Calculated properties

With PBE, we obtain for a (110) thin film of FeRh (about 10 Å thick, with indium in place of the outermost iron) a net magnetic moment of 1.3 μB per atom.
Calculations on a (111) film of Fe3Ga (about 8 Å thick, with Mn for the outermost Fe) with r2SCAN+rVV10 yield a net magnetic moment of 2.4 μB per atom.
Calculations on a (010)-oriented CrTiHfN3 surface (#44) (film thickness 4.3 Å) with r2SCAN yield a net magnetic moment of 0.5 μB per atom.
With HSE06, we obtain for the (010) surface of Sr3Fe2O5 (Immm) (3.8 Å film) a net magnetic moment of 0.8 μB per atom.
With PBEsol, we obtain for a (100)-oriented Mn2Cu3 surface (#12) (film thickness 3.7 Å) a net magnetic moment of 1.7 μB per atom.
Calculations on a (110)-oriented CoAg2Cu surface (#99) (film thickness 3.8 Å) with PBE yield a net magnetic moment of 0.4 μB per atom.
Calculations on the (001) surface of Ir2Co3 (Immm) (19.4 Å film) with BLYP yield a net magnetic moment of 1.1 μB per atom.
With PBE, we obtain for Ru2CoNi (#47) (remark: doubtful) a net magnetic moment of 0.3 μB per atom.
With WC, we obtain for the (110) surface of PdNi3 (Pmmm) (8.3 Å film) a net magnetic moment of 0.6 μB per atom.
With LDA, we obtain for the (0001) surface of Fe3Ni2 (R-3m) (8.2 Å film) a net magnetic moment of 2.0 μB per atom.
Calculations on Fe2Ni (#164) with PBE yield a net magnetic moment of 1.9 μB per atom.
Calculations on a nanosheet of VSe2 (#164) (1 ML) with vdW-DF-cx yield a net magnetic moment of 0.2 μB per atom.
Calculations on a (10-10)-oriented Co2Cu surface (#164) (film thickness 4.3 Å) with PBEsol yield a net magnetic moment of 1.2 μB per atom.
With r2SCAN, we obtain for a (110)-oriented Fe3Co2Pt surface (#123) (film thickness 5.9 Å) a net magnetic moment of 2.2 μB per atom.
With r2SCAN, we obtain for a (110) thin film of Fe3Al (about 8 Å thick, with ruthenium in place of the outermost iron) a net magnetic moment of 1.3 μB per atom.
Calculations on a (110)-oriented FeW3 surface (#225) (film thickness 4.4 Å) with PBEsol yield a net magnetic moment of 0.3 μB per atom.